Calculated properties

| compound | system | functional | remark | result |
|---|---|---|---|---|
| Al,Ce-codoped polar orthorhombic (Pca2_1) HfO2 with Al on 12.5% and Ce on 6.25% of the cation sites and compensating vacancies on 3.12% of the O sites | stress-free, one SQS (Hf26Al4Ce2O62), homogeneous switching, polar layers become spacers and spacers become polar | LDA | the same calculation in r2SCAN+rVV10 missed its lab check; real films switch at far lower fields | intrinsic Ec from the steepest slope of the path (forward) 9.0 MV/cm; Ec,int from the path's maximum slope, backward direction 4.3 MV/cm |
| amorphous SiBCN (hydrogen content 8 at.%, cell composition Si28B24N54C8H10) | reaction B-N + HF → B-F + H-N of one molecule with one B-N bond, at one 1.44 Å bond picked for a low transition state, with the attacked B bonded to 3 N, and the leaving N to 1 H, 1 B and 1 Si at angles of 116° and 118° to the bond, in the product | r2SCAN+rVV10 | the glass is a bond-switching model; the attacked bond doesn't fully break | Bader charge on the attacked B atom 2.34 e; Bader effective charge of the departing N atom -1.66 e; Bader charge of the molecule-derived F -0.87 e; q_Bader(transferred H) 0.47 e |
| amorphous phase of HfSiO4 | reaction Hf-O + H2 → Hf-H + H-O of one molecule with one Hf-O bond, at one 2.24 Å bond picked as typical, with the attacked Hf bonded to 6 O, and the leaving O to 1 Si and 2 Hf at angles of 104° and 127° to the bond, with the molecule beside it, before it reacts | r2SCAN+rVV10 | a learned potential made the glass | r(Hf_attacked–O_leaving) 2.22 Å; separation between the Hf under attack and the incoming molecule's attacking H 4.66 Å; distance between the molecule's attacking and transferred hydrogen atoms 0.75 Å; distance between the leaving-group oxygen and the transferring hydrogen 2.77 Å |
| the 180° domain wall on (100) in polar orthorhombic (Pca21) HfO2 | with the tetragonal pattern kept and the polar layers shifted by half a cell, strained across the polar axis by -3% along a and 0% along b | r2SCAN+rVV10 | not checked against measurements | polarization discontinuity across the wall, O retained in its cation tetrahedron 116.4 μC cm⁻²; normal expansion at the domain wall, δ⊥ -1 pm |
| substitutional Pt on the Ti site in amorphous TiN | averaged over sites | r²SCAN | not checked against measurements; a learned potential made the glass; some hops differ from the host atom's; sites were chosen for an easy hop of the host's atom | E_bind to an adjacent Ti vacancy (> 0 for attraction) -0.28 eV; difference in vacancy-mediated diffusion activation energy from Ti self-diffusion, taken as barrier difference less vacancy binding energy -0.50 eV |
| SiGe (F-43m) with Pb on 6.25% of the Si sites (1.5×10²¹ cm⁻³) | ordered alloy, periodic array of neutral dopants, at the undoped r2SCAN lattice, no spin-orbit coupling | LAK on r2SCAN geometries | not checked against measurements | L-valley energy relative to the conduction band minimum in the undoped host 0.450 eV; dopant-induced change in the L-valley offset from the conduction band edge -0.006 eV |
| phosphosilicate glass (PSG) with P:Si = 1:8 (Si32P4O74 model) | reaction Si-O + NH3 → Si-NH2 + H-O of one molecule with one Si-O bond, at one 1.65 Å bond selected for a low transition-state energy, attacked Si coordinated by 4 O, leaving O by 1 P and 1 Si, Si–O–P angle 153° | r2SCAN+rVV10 | barely checked against measurements; the glass is a bond-switching model; probably about 0.2 eV too low, to judge by coupled cluster on molecules; the highest of 2 saddles | energy of the transition state with respect to the separated reactants (free molecule and glass) 0.43 eV; activation energy relative to the molecule's lowest-energy state next to the bond 1.04 eV |
| InGaZnO4 (amorphous) | O atom (bonded to 2 Ga and 1 Zn; 3.73 Å from the defect) at interstitial H (charge +1; as a hydroxyl; nearest metals Ga at 2.5 Å, Ga at 2.6 Å, In at 2.6 Å, Ga at 2.9 Å and Zn at 3.1 Å) | r²SCAN | not checked against measurements; a learned potential made the glass; without the cell's charged background, about 0.2 eV higher per unit of positive charge; with the core hole its sign may differ | O 1s BE shift (initial state only) vs. mean O BE of the defect-free film 0.17 eV; initial-state ΔBE(O 1s) vs. the same atom without the defect 0.32 eV |
| intermediate in the aqueous cleavage of the Si-N bond of Si(OSiH3)2(OH)-NHSiH3 (a cluster model of silicon oxynitride) by H3PO4 | 3 further explicit waters, etchant at 1 mol/L, associative path; at this point: adduct | ωB97M-V/SMD//B3LYP-D4 | - | Si(central)–N(leaving) Wiberg index 0.41; IAO atomic charge at the Si centre 1.85 e; q_IAO(leaving N) -0.93 e |
| 4H-carborundum | complex formed by a P-for-Si substitution and a C self-interstitial, 4H host, defect with charge 0 and Cs point-group symmetry | HSE06 at r2SCAN's lattice | - | C–C bond length at the defect 1.400 Å; d_min(P–C) at the defect 1.665 Å |
| interstitial Ru in Si-rich a-SiN:H (13 at.% H) | charge state q = -1, electron chemical potential at midgap, average over the cells' most stable sites | r2SCAN+rVV10 on r2SCAN geometries | not checked against measurements; the glass is a bond-switching model | formation energy with μ_Ru = E(bulk Ru) 1.45 eV; solution energy relative to a free Ru atom -5.22 eV |
| an As dangling bond (backed by one Al, one Ga and one In) near the interface of Al2O3 on As-terminated In0.5Ga0.5As(001) | 1.1 Å into the In0.5Ga0.5As from interface 1, the upper As-terminated (001) face of In0.5Ga0.5As against Al2O3, total charge 0, reaction: among the atoms of As• + HF, a step that breaks F-H and forms As-H | HSE06 + transition-state theory with a kT/h prefactor | one path at one site in one model; a more direct path may be much lower; not checked against measurements | log10 of the reverse-reaction rate per second with zero-point vibrational energy correction, 125 °C 4.1; log10 of the reverse-reaction rate per second with zero-point vibrational energy correction, 400 °C 7.9 |
| bare Si(100), with buckled dimers (p(2×2)) | O atom (bonded to C, and to Si of the surface) of intact adsorbed HCOOH, coverage 0.85 per nm² | HSE06 ΔSCF on r2SCAN+rVV10 geometries | not checked against measurements; at best metastable, as a reacted form is lower | O 1s binding energy shift relative to O bonded to C in gas-phase HCOOH -2.98 eV |
| gas-phase reaction Ir(hfac)(CO)2 → Ir(hfac)(CO) + CO | hfac: hexafluoroacetylacetonate | r2SCAN-D4//PBE0-D3(BJ) | not checked against measurements | enthalpy of reaction at 298 K 310.9 kJ mol⁻¹ |
| clean W(110) surface | reaction HfCl4 → HfCl3* + Cl* at a full inhibitor layer of isopropanol (bound by iPrOH → C3H7O* + ½ H2; 4.0 per nm²), lateral cell area 1.48 nm², under 10 Pa of gas | transition-state theory on r2SCAN+rVV10 | not checked against measurements; from a constrained structure, not a true saddle; the inhibitors move aside, over an unknown barrier; the product can fall back, so it assumes a further step that takes 1 s; the top may be a constrained point on the way into the layer; with estimated vibrations | log10 of the site-normalised net rate (s⁻¹) at 150 °C, parallel reactions not considered -5.9; log10 of the site-normalised net rate (s⁻¹) at 250 °C, parallel reactions not considered -4.9; log10 of the site-normalised net rate (s⁻¹) at 350 °C, parallel reactions not considered -4.9 |
| gaseous SiHF2Br | name: bromodifluorosilane | r2SCAN-D4//ωB97X-D3(BJ) | not checked against measurements | adiabatic electron affinity Eea 0.29 eV; VDE of the anion 2.54 eV |
| a-SiC:H (42 at.% H, Si40C44H60) | one Kr atom, deepest energy well in a single cell, centered 2.82 Å from the closest atom of the undisturbed matrix, with a closest contact of 2.84 Å between Kr and H | rev-vdW-DF2 on r2SCAN+rVV10 geometries | not checked against measurements; the glass is a bond-switching model | incorporation energy relative to the isolated gas species (negative if bound) -0.37 eV |
| non-crystalline In-Ga oxide of metal composition In:Ga = 2:1 | In atom (bonded to 5 O; 2.87 Å from the defect) at an O vacancy holding one H (charge -1; as H on metal; the missing O was bonded to 2 In and 1 Ga; nearest metals In at 1.4 Å, In at 1.9 Å, Ga at 2.2 Å, In at 3.4 Å and In at 3.4 Å) | r²SCAN | not checked against measurements; a learned potential made the glass; metals trap two of the electrons, and in HSE06 such forms are almost never as stable as charge +1; without the cell's charged background, about 0.2 eV higher per unit of positive charge; with the core hole its sign may differ | In 1s BE shift (initial state only) vs. mean In BE of the defect-free film -0.09 eV; initial-state ΔBE(In 1s) vs. the same atom without the defect 0.19 eV |
| CCHCH2O adsorbed on the Co(0001) surface | - | RPBE//rev-vdW-DF2 | the same calculation in rev-vdW-DF2 missed its lab check | energy of formation from CH4(g), H2O(g) and H2(g) 4.85 eV |
| short-circuited metal-insulator-metal stack of hexagonal wurtzite AlN(0001) with SrO-terminated SrMoO3(001) on both sides | 8 cation planes thick, cubic perovskite SrMoO3 strained to fit the film, single domain, at the interface that the polarization points away from | r2SCAN+rVV10 | not checked against measurements; an electrode reconstructed; an interface reacted | d(outermost film cations–first electrode plane) 2.74 Å; corrugation of the electrode plane nearest the film 3.00 Å; Bader charge summed over the near half of the electrode, per interface area 3.04 e/nm²; mean Bader charge on the outermost nitrogen atoms of the film -2.18 e; height of the film's outermost N atom relative to its last cation plane 3.23 Å |
| SiF2I2 adsorbed on Si-terminated MnP-type RhSi(011) (axes b < a < c) | - | optB88-vdW//rev-vdW-DF2 | the same calculation in rev-vdW-DF2 missed its lab check on binding energies | ΔG of adsorption at 200 °C and a pressure of 10 Pa, harmonic adsorbate model 0.54 eV; ΔG of adsorption at 300 °C and a pressure of 10 Pa, harmonic adsorbate model 0.79 eV; ΔG of adsorption at 400 °C and a pressure of 10 Pa, harmonic adsorbate model 1.05 eV |
| amorphous oxide with a metal composition of In:Ga:Zn = 2:1:3 | In atom (bonded to 6 O at 2.14 to 2.32 Å), defect-free quenched configuration #1 | r²SCAN | such values missed their lab check, which had only other elements; a learned potential made the glass | C_Q(¹¹⁵In) -158 MHz; ηQ 0.30 |
| H2O on the clean bixbyite In2O3(111) surface | molecularly adsorbed at 0.56 per nm² | ωB97M-V//r2SCAN+rVV10 | - | binding energy to the surface (negative if bound) -0.95 eV |
| elementary step BH2Cl* + * → BHCl* + H* on Ru(0001) | - | harmonic transition-state theory on RPBE//rev-vdW-DF2 | - | log10 of the forward rate constant in s⁻¹ at 200 °C 12.1; log10 of the forward rate constant in s⁻¹ at 300 °C 12.4; log10 of the forward rate constant in s⁻¹ at 400 °C 12.6; common logarithm of the rate constant of the back reaction in s⁻¹ per site, at 300 °C and unit coverages 11.8; log10 of the reactive sticking probability at 300 °C 0.0 |
| amorphous oxide with a metal composition of In:Ga:Zn = 5:1:3 | In atom (with a share of the trapped electrons; neighbours O at 2.17, 2.19 and 2.27 Å; nearest metal Zn at 2.76 Å; 1.35 Å from the defect) at an O vacancy (charge 0; the missing O was bonded to 2 In and 2 Zn; nearest metals In at 1.4 Å, Zn at 1.8 Å, Zn at 2.6 Å, In at 2.6 Å and Zn at 3.1 Å) | r²SCAN | such values missed their lab check, which had only other elements; a learned potential made the glass | C_Q(¹¹⁵In) 251 MHz; ηQ 0.33 |
| elementary step Al(CH3)I2* + * → Al(CH3)I* + I* on Cu(111) | - | harmonic transition-state theory on optB88-vdW//rev-vdW-DF2 | the same calculation in rev-vdW-DF2 missed its lab check on barriers | log10 of the forward rate constant in s⁻¹ at 200 °C 12.0; log10 of the forward rate constant in s⁻¹ at 300 °C 12.1; log10 of the forward rate constant in s⁻¹ at 400 °C 12.2; log10 of the reactive sticking probability at 300 °C 0.0 |
| gaseous OsI⁻ | quintet, anion of: osmium monoiodide | ωB97X-D3(BJ) | - | Os Hirshfeld charge -0.54 e; I Hirshfeld charge -0.46 e; Os Hirshfeld spin population 3.74; I Hirshfeld spin population 0.26 |
| α-cristobalite SiO2(101) with 4.9 single silanols per nm² | etch step (*O)2Si(OH)2 + H2O(g) + NH3(g) → (*O)Si(OH)3 + *OH + NH3(g) (H2O breaking the Si-O back bond, with NH3 as the proton's relay; once the site has reacted with 1 H2O), 1.63 nm² cell | rev-vdW-DF2//r2SCAN+rVV10 | r2SCAN+rVV10 missed its lab check on barriers; a higher saddle may lie on the way; the saddle covers only a later part of the step; the saddle covers only part of the step | reverse barrier from the adsorbed products 0.41 eV |
| monoclinic HfO2(010) between TiN(001) electrodes with 3.7 more O per nm² | O atom (bonded to 1 Ti at 1.95 Å and 2 Hf at 2.12 to 2.21 Å; 3.1 Å from the defect's centre; 2.1 Å into the monoclinic HfO2(010) from the electrode's outer plane) at C on N's site (in the electrode's outer plane) in a stack | r2SCAN ΔSCF | atoms' shifts narrowly missed their lab check; one small model of the interface; the oxide's binding energies are probably too high | O 1s binding energy relative to the Fermi level, calibrated to one measured line 530.30 eV |
| the reaction CH2NH* → CH2N* + H* on Al-terminated θ-CuAl2(001) | - | RPBE//rev-vdW-DF2 | - | ETS − EIS, with the adsorbed reactant as initial state 1.42 eV; saddle-point energy with respect to the gaseous reactant -0.47 eV |
| the gas-phase ion-pair formation e⁻ + SiMeCl3 → SiCl3⁻ + CH3⁺ + e⁻ | - | CCSD(T)//ωB97X-D3(BJ) | not checked against measurements | thermochemical threshold at 0 K 10.91 eV |
| amorphous WO3 with 4.1 OH per nm² (a model of tungsten's native oxide), carrying the product of O-H* + Ru(EtCp)2 → O-Ru(EtCp)* + EtCpH | reaction Ru(EtCp)* + H2 → RuH(EtCp)* + H* (with that H on an atom that held the fragment), lateral cell area 1.46 nm², under 10 Pa of gas | transition-state theory on r2SCAN+rVV10 | not checked against measurements; may be too low, as electrons probably enter the slab's coarsely sampled conduction band; one patch of a glass that a learned potential made; the product can fall back, so it assumes a further step that takes 1 s | log10 of the site-normalised net rate (s⁻¹) at 150 °C, parallel reactions not considered -14.5; log10 of the site-normalised net rate (s⁻¹) at 250 °C, parallel reactions not considered -13.8; log10 of the site-normalised net rate (s⁻¹) at 350 °C, parallel reactions not considered -13.2; log10 of the site-normalised net rate (s⁻¹) at 450 °C, parallel reactions not considered -12.9 |